BaCdS2 in Pnma
functional: full matrix elements in PBEsol, on HSE06's bands
electron mobility from full matrix elements: 55 cm²/(V s)